DFT results

compound  space group  case  functional  result
rhombohedral Cd2IP  R3m  (0001) biaxial strain, ε = +1.5%  PBE+D3(BJ)  V/N 31.8 Å³ per atom
trigonal AlN3ScY  P3m1  -  SevenNet-l3i5 (machine-learned potential)  V/N 11.6 Å³ per atom
Ge3Si3N8  R3  +1.5% uniaxial strain along [0001], other dimensions held  PET-OMAD-S (machine-learned potential)  E_strain 3.196 meV/atom; uniaxial normal stress (compression negative) 6.403 GPa
orthorhombic neodymium oxide bromide  Cmme  under uniaxial strain of +0.75% in the [100] direction  DFT-PBEsol  first-shell O bond distance (max.) 2.315 Å; average lateral strain -0.511 %